Relaxed structures from a DFT study of OH adsorbed on Rh(111) precovered with 1.3 acac per nm²

They can include metastable forms and reference structures, such as a clean host or a free molecule. Learned potentials proposed many of the starting structures, and made any amorphous part.

A slab (C10H15O5Rh100), relaxed in rev-vdW-DF2 with the first 50 atoms held:
130
Lattice="13.4753 0 0 -6.7377 11.67 0 0 0 25" pbc="T T F"
Rh 0 1.556 6
Rh 2.695 1.556 6
Rh 5.39 1.556 6
Rh 8.085 1.556 6
Rh 10.78 1.556 6
Rh -1.347 3.89 6
Rh 1.348 3.89 6
Rh 4.043 3.89 6
Rh 6.738 3.89 6
Rh 9.433 3.89 6
Rh -2.695 6.224 6
Rh 0 6.224 6
Rh 2.695 6.224 6
Rh 5.39 6.224 6
Rh 8.085 6.224 6
Rh -4.043 8.558 6
Rh -1.347 8.558 6
Rh 1.348 8.558 6
Rh 4.043 8.558 6
Rh 6.738 8.558 6
Rh -5.39 10.892 6
Rh -2.695 10.892 6
Rh 0 10.892 6
Rh 2.695 10.892 6
Rh 5.39 10.892 6
Rh 1.348 0.778 8.2
Rh 4.043 0.778 8.2
Rh 6.738 0.778 8.2
Rh 9.433 0.778 8.2
Rh 12.128 0.778 8.2
Rh 0 3.112 8.2
Rh 2.695 3.112 8.2
Rh 5.39 3.112 8.2
Rh 8.085 3.112 8.2
Rh 10.78 3.112 8.2
Rh -1.347 5.446 8.2
Rh 1.348 5.446 8.2
Rh 4.043 5.446 8.2
Rh 6.738 5.446 8.2
Rh 9.433 5.446 8.2
Rh -2.695 7.78 8.2
Rh 0 7.78 8.2
Rh 2.695 7.78 8.2
Rh 5.39 7.78 8.2
Rh 8.085 7.78 8.2
Rh -4.043 10.114 8.2
Rh -1.347 10.114 8.2
Rh 1.348 10.114 8.2
Rh 4.043 10.114 8.2
Rh 6.738 10.114 8.2
Rh 4.036 2.339 10.348
Rh 6.737 2.341 10.348
Rh -1.353 6.995 10.347
Rh -4.039 11.667 10.341
Rh 8.084 0.003 10.354
Rh 10.792 0.006 10.392
Rh 1.32 2.323 10.389
Rh 9.432 2.343 10.36
Rh 12.117 2.319 10.374
Rh -0.007 4.661 10.355
Rh 2.685 4.669 10.357
Rh 5.396 4.678 10.355
Rh 8.106 4.67 10.423
Rh 10.78 4.66 10.359
Rh 1.318 6.988 10.398
Rh 4.042 7.012 10.36
Rh 6.747 7.007 10.377
Rh 9.427 6.974 10.395
Rh -2.697 9.328 10.352
Rh -0.001 9.337 10.351
Rh 2.702 9.338 10.355
Rh 5.411 9.342 10.43
Rh 8.089 9.324 10.351
Rh -6.724 11.653 10.378
Rh -1.376 11.659 10.395
Rh 8.045 1.548 12.509
Rh 2.717 1.612 12.512
Rh 5.386 1.579 12.524
Rh 10.727 1.575 12.541
Rh -1.322 3.888 12.547
Rh 1.363 3.891 12.522
Rh 4.048 3.906 12.526
Rh 6.711 3.884 12.525
Rh 2.683 6.229 12.531
Rh 5.353 6.217 12.518
Rh -2.668 6.292 12.533
Rh -4.02 8.563 12.53
Rh -1.311 8.602 12.505
Rh 1.359 8.574 12.531
Rh 4.031 8.571 12.536
Rh -5.338 10.941 12.507
Rh -0.001 10.901 12.527
Rh 2.667 10.875 12.527
Rh 0.013 1.542 12.586
Rh -0.008 6.239 12.613
Rh 8.09 6.229 12.586
Rh -2.697 10.917 12.606
Rh 5.409 10.904 12.593
Rh 9.438 3.885 12.707
Rh 6.748 8.554 12.709
O 12.828 0.373 14.232
O -4.158 10.598 14.246
O -1.472 5.932 14.26
C -1.68 4.576 14.497
C -4.361 9.244 14.487
H 12.066 0.843 14.647
O 10.521 1.867 14.579
C 10.338 4.279 14.646
O 7.882 6.537 14.609
C 7.658 8.94 14.645
C 9.794 2.962 14.794
C 7.138 7.614 14.818
H 9.741 5.096 15.074
H 7.068 9.762 15.074
H 7.948 1.908 15.177
H 5.308 6.538 15.208
H -2.351 8.898 15.206
H 0.318 4.248 15.25
C -0.721 4.008 15.521
C -3.389 8.666 15.492
C 8.526 2.755 15.583
H -0.827 2.92 15.605
H 7.899 3.657 15.59
C 5.879 7.389 15.615
H -3.505 7.578 15.566
H 5.237 8.28 15.634
H -0.938 4.465 16.504
H -3.585 9.12 16.48
H 8.801 2.499 16.622
H 6.167 7.131 16.65

A slab (C10H15O5Rh100), relaxed in rev-vdW-DF2 with the first 50 atoms held:
130
Lattice="13.4753 0 0 -6.7377 11.67 0 0 0 25" pbc="T T F"
Rh 0 1.556 6
Rh 2.695 1.556 6
Rh 5.39 1.556 6
Rh 8.085 1.556 6
Rh 10.78 1.556 6
Rh -1.347 3.89 6
Rh 1.348 3.89 6
Rh 4.043 3.89 6
Rh 6.738 3.89 6
Rh 9.433 3.89 6
Rh -2.695 6.224 6
Rh 0 6.224 6
Rh 2.695 6.224 6
Rh 5.39 6.224 6
Rh 8.085 6.224 6
Rh -4.043 8.558 6
Rh -1.347 8.558 6
Rh 1.348 8.558 6
Rh 4.043 8.558 6
Rh 6.738 8.558 6
Rh -5.39 10.892 6
Rh -2.695 10.892 6
Rh 0 10.892 6
Rh 2.695 10.892 6
Rh 5.39 10.892 6
Rh 1.348 0.778 8.2
Rh 4.043 0.778 8.2
Rh 6.738 0.778 8.2
Rh 9.433 0.778 8.2
Rh 12.128 0.778 8.2
Rh 0 3.112 8.2
Rh 2.695 3.112 8.2
Rh 5.39 3.112 8.2
Rh 8.085 3.112 8.2
Rh 10.78 3.112 8.2
Rh -1.347 5.446 8.2
Rh 1.348 5.446 8.2
Rh 4.043 5.446 8.2
Rh 6.738 5.446 8.2
Rh 9.433 5.446 8.2
Rh -2.695 7.78 8.2
Rh 0 7.78 8.2
Rh 2.695 7.78 8.2
Rh 5.39 7.78 8.2
Rh 8.085 7.78 8.2
Rh -4.043 10.114 8.2
Rh -1.347 10.114 8.2
Rh 1.348 10.114 8.2
Rh 4.043 10.114 8.2
Rh 6.738 10.114 8.2
Rh 2.698 0.005 10.348
Rh 0.003 0.006 10.352
Rh 5.389 -0.001 10.354
Rh 8.084 0.003 10.359
Rh 4.067 2.331 10.384
Rh 6.743 2.348 10.37
Rh 9.432 2.315 10.422
Rh 12.127 2.332 10.362
Rh 1.354 2.354 10.368
Rh -2.675 4.646 10.386
Rh -0.004 4.656 10.372
Rh 2.689 4.66 10.38
Rh 5.394 4.678 10.365
Rh 8.088 4.658 10.363
Rh -1.351 6.991 10.352
Rh 1.353 6.991 10.353
Rh 4.069 6.987 10.387
Rh 6.741 7.005 10.361
Rh 9.432 6.989 10.354
Rh -2.724 9.315 10.398
Rh -0.007 9.334 10.353
Rh 2.706 9.326 10.355
Rh 8.084 9.332 10.351
Rh 5.406 9.355 10.433
Rh 4.045 11.668 10.351
Rh 0.026 1.55 12.535
Rh 2.721 1.545 12.515
Rh 4.028 3.889 12.507
Rh 6.747 3.937 12.541
Rh 9.45 3.9 12.518
Rh -2.677 6.224 12.519
Rh 2.696 6.241 12.526
Rh 8.113 6.219 12.547
Rh 0.002 6.252 12.516
Rh -1.359 8.546 12.526
Rh 1.34 8.544 12.522
Rh 4.027 8.557 12.529
Rh -0.013 10.831 12.503
Rh -5.364 10.926 12.504
Rh -2.699 10.891 12.525
Rh 2.656 10.85 12.514
Rh 5.391 1.549 12.591
Rh 10.7 1.512 12.563
Rh 8.05 1.559 12.603
Rh 1.359 3.891 12.591
Rh -4.057 8.564 12.61
Rh 6.739 8.644 12.561
Rh 5.365 10.921 12.606
Rh -1.341 3.883 12.721
Rh 5.398 6.233 12.72
O 6.702 1.415 14.212
O 11.675 0.659 14.258
O 7.938 8.245 14.27
C -0.724 1.507 14.491
C 7.743 6.89 14.502
O 1.012 3.932 14.614
O 6.569 4.182 14.594
H 6.646 2.296 14.661
C -1.181 2.922 14.658
C 6.29 6.569 14.667
C -0.283 4.027 14.844
C 5.791 5.234 14.819
H 11.304 3.022 15.123
H 3.964 4.123 15.149
H 5.696 7.369 15.13
H -0.292 6.148 15.243
H -3.733 6.612 15.249
H -6.177 11.598 15.217
C 0.268 0.953 15.49
H 1.163 1.587 15.54
C 8.715 6.319 15.512
C 4.526 4.965 15.591
H 8.638 5.224 15.55
H 3.871 5.844 15.633
C -0.709 5.218 15.664
H -1.8 5.305 15.73
H -0.207 0.922 16.489
H 8.482 6.731 16.512
H 4.803 4.669 16.619
H -0.294 5.1 16.68

A slab (C10H15O5Rh100), relaxed in rev-vdW-DF2 with the first 50 atoms held:
130
Lattice="13.4753 0 0 -6.7377 11.67 0 0 0 25" pbc="T T F"
Rh 0 1.556 6
Rh 2.695 1.556 6
Rh 5.39 1.556 6
Rh 8.085 1.556 6
Rh 10.78 1.556 6
Rh -1.347 3.89 6
Rh 1.348 3.89 6
Rh 4.043 3.89 6
Rh 6.738 3.89 6
Rh 9.433 3.89 6
Rh -2.695 6.224 6
Rh 0 6.224 6
Rh 2.695 6.224 6
Rh 5.39 6.224 6
Rh 8.085 6.224 6
Rh -4.043 8.558 6
Rh -1.347 8.558 6
Rh 1.348 8.558 6
Rh 4.043 8.558 6
Rh 6.738 8.558 6
Rh -5.39 10.892 6
Rh -2.695 10.892 6
Rh 0 10.892 6
Rh 2.695 10.892 6
Rh 5.39 10.892 6
Rh 1.348 0.778 8.2
Rh 4.043 0.778 8.2
Rh 6.738 0.778 8.2
Rh 9.433 0.778 8.2
Rh 12.128 0.778 8.2
Rh 0 3.112 8.2
Rh 2.695 3.112 8.2
Rh 5.39 3.112 8.2
Rh 8.085 3.112 8.2
Rh 10.78 3.112 8.2
Rh -1.347 5.446 8.2
Rh 1.348 5.446 8.2
Rh 4.043 5.446 8.2
Rh 6.738 5.446 8.2
Rh 9.433 5.446 8.2
Rh -2.695 7.78 8.2
Rh 0 7.78 8.2
Rh 2.695 7.78 8.2
Rh 5.39 7.78 8.2
Rh 8.085 7.78 8.2
Rh -4.043 10.114 8.2
Rh -1.347 10.114 8.2
Rh 1.348 10.114 8.2
Rh 4.043 10.114 8.2
Rh 6.738 10.114 8.2
Rh 1.35 2.335 10.349
Rh 6.732 2.331 10.349
Rh 2.694 4.67 10.349
Rh 8.089 4.668 10.35
Rh -2.7 9.33 10.348
Rh 1.353 11.667 10.346
Rh 5.386 0.002 10.351
Rh -1.331 2.334 10.411
Rh 4.033 2.31 10.438
Rh 9.423 2.311 10.397
Rh -2.677 4.649 10.365
Rh -0.005 4.675 10.369
Rh 5.39 4.671 10.35
Rh -1.347 7 10.359
Rh 1.32 6.994 10.39
Rh 4.04 7.008 10.352
Rh 6.738 7.022 10.387
Rh 9.435 6.995 10.352
Rh -0.017 9.349 10.423
Rh 2.69 9.333 10.353
Rh 5.401 9.341 10.375
Rh 8.093 9.309 10.41
Rh -6.735 11.664 10.356
Rh -4.047 11.664 10.352
Rh 4.072 11.654 10.388
Rh 10.772 1.545 12.524
Rh 0.009 1.623 12.547
Rh 1.378 3.938 12.497
Rh 4.051 3.921 12.527
Rh 6.733 3.931 12.517
Rh 9.411 3.896 12.522
Rh -2.724 6.205 12.548
Rh 2.708 6.238 12.526
Rh 5.373 6.221 12.528
Rh 8.074 6.204 12.513
Rh 4.02 8.547 12.516
Rh 1.354 8.565 12.528
Rh -5.371 10.895 12.535
Rh -2.703 10.919 12.5
Rh 2.719 10.879 12.522
Rh 2.676 1.576 12.611
Rh 5.354 1.594 12.568
Rh 8.116 1.58 12.558
Rh -1.373 3.897 12.587
Rh 6.755 8.546 12.6
Rh -4.009 8.557 12.587
Rh -1.349 8.63 12.554
Rh 0.026 10.88 12.559
Rh -0.013 6.231 12.708
Rh 5.404 10.895 12.717
O 6.74 0.804 14.014
O 1.233 1.255 14.261
O -2.553 8.244 14.268
C -2.357 6.889 14.498
C -5.706 11.567 14.491
O -1.145 4.176 14.603
O 6.531 8.862 14.611
C -0.902 6.572 14.657
C 6.313 11.265 14.655
C -0.399 5.239 14.828
C 5.794 9.937 14.825
H 6.765 0.824 14.987
H 12.47 0.409 15.11
H -0.313 7.376 15.12
H 1.403 4.117 15.22
H 9.113 6.58 15.241
H 3.967 8.861 15.22
H -3.697 11.213 15.201
C -3.328 6.312 15.505
H -4.85 9.887 15.547
C -4.734 10.977 15.488
C 0.861 4.991 15.62
H 10.241 5.219 15.554
H 1.526 5.864 15.626
C 4.538 9.712 15.629
H 3.896 10.603 15.65
H -3.105 6.736 16.503
H -4.927 11.418 16.484
H 0.571 4.748 16.658
H 4.831 9.45 16.661

A slab (C10H15O5Rh100), relaxed in rev-vdW-DF2 with the first 50 atoms held:
130
Lattice="13.4753 0 0 -6.7377 11.67 0 0 0 25" pbc="T T F"
Rh 0 1.556 6
Rh 2.695 1.556 6
Rh 5.39 1.556 6
Rh 8.085 1.556 6
Rh 10.78 1.556 6
Rh -1.347 3.89 6
Rh 1.348 3.89 6
Rh 4.043 3.89 6
Rh 6.738 3.89 6
Rh 9.433 3.89 6
Rh -2.695 6.224 6
Rh 0 6.224 6
Rh 2.695 6.224 6
Rh 5.39 6.224 6
Rh 8.085 6.224 6
Rh -4.043 8.558 6
Rh -1.347 8.558 6
Rh 1.348 8.558 6
Rh 4.043 8.558 6
Rh 6.738 8.558 6
Rh -5.39 10.892 6
Rh -2.695 10.892 6
Rh 0 10.892 6
Rh 2.695 10.892 6
Rh 5.39 10.892 6
Rh 1.348 0.778 8.2
Rh 4.043 0.778 8.2
Rh 6.738 0.778 8.2
Rh 9.433 0.778 8.2
Rh 12.128 0.778 8.2
Rh 0 3.112 8.2
Rh 2.695 3.112 8.2
Rh 5.39 3.112 8.2
Rh 8.085 3.112 8.2
Rh 10.78 3.112 8.2
Rh -1.347 5.446 8.2
Rh 1.348 5.446 8.2
Rh 4.043 5.446 8.2
Rh 6.738 5.446 8.2
Rh 9.433 5.446 8.2
Rh -2.695 7.78 8.2
Rh 0 7.78 8.2
Rh 2.695 7.78 8.2
Rh 5.39 7.78 8.2
Rh 8.085 7.78 8.2
Rh -4.043 10.114 8.2
Rh -1.347 10.114 8.2
Rh 1.348 10.114 8.2
Rh 4.043 10.114 8.2
Rh 6.738 10.114 8.2
Rh -1.343 6.997 10.344
Rh 0 9.335 10.35
Rh 6.73 11.662 10.343
Rh 5.386 0.001 10.353
Rh 8.089 0.003 10.353
Rh 10.782 0.011 10.391
Rh 1.325 2.32 10.386
Rh 4.042 2.342 10.35
Rh 9.433 2.346 10.362
Rh 12.117 2.321 10.374
Rh 6.737 2.355 10.353
Rh -0.002 4.66 10.354
Rh 2.692 4.666 10.357
Rh 5.391 4.701 10.393
Rh 8.102 4.673 10.426
Rh 10.784 4.659 10.357
Rh -4.03 6.986 10.377
Rh 1.327 6.986 10.398
Rh 4.048 7.005 10.377
Rh 6.738 7.002 10.36
Rh -2.724 9.319 10.397
Rh 2.709 9.326 10.384
Rh 5.369 9.346 10.401
Rh 8.077 9.33 10.351
Rh -4.044 11.666 10.352
Rh 8.046 1.547 12.511
Rh 2.721 1.563 12.524
Rh 5.382 1.556 12.524
Rh 10.736 1.573 12.545
Rh -1.315 3.881 12.543
Rh 1.37 3.869 12.521
Rh 4.047 3.88 12.534
Rh 6.723 3.883 12.529
Rh 2.666 6.2 12.52
Rh 8.141 6.208 12.54
Rh -2.65 6.279 12.523
Rh -1.323 8.609 12.514
Rh 1.336 8.575 12.525
Rh 6.744 8.579 12.543
Rh -5.334 10.896 12.5
Rh -2.687 10.9 12.529
Rh 0.001 10.903 12.523
Rh 2.662 10.892 12.522
Rh 0.032 1.528 12.58
Rh -0.002 6.236 12.613
Rh -4.047 8.552 12.596
Rh 4.042 8.586 12.596
Rh 5.421 10.915 12.58
Rh 9.444 3.88 12.719
Rh 5.388 6.228 12.708
O 12.871 0.368 14.219
O -1.464 5.93 14.247
O 8.404 7.409 14.275
C -1.665 4.573 14.49
C 7.133 7.919 14.503
H 12.114 0.832 14.65
O 10.557 1.864 14.586
O 4.169 8.222 14.603
C 10.354 4.272 14.654
C 6.129 6.82 14.654
C 9.823 2.95 14.81
C 4.723 7.047 14.826
H 9.77 5.092 15.096
H 6.529 5.907 15.118
H 7.992 1.876 15.201
H 0.338 4.251 15.232
H 2.865 6.023 15.215
H -5.634 9.829 15.229
C -0.7 4.015 15.514
C 7.114 9.051 15.505
C 8.568 2.721 15.613
H -0.805 2.928 15.609
H 7.929 3.614 15.642
H 4.325 5.069 15.64
C 3.888 6.076 15.624
H 6.116 9.502 15.568
H -0.909 4.482 16.495
H 7.396 8.651 16.498
H 8.859 2.453 16.644
H 3.811 6.455 16.658
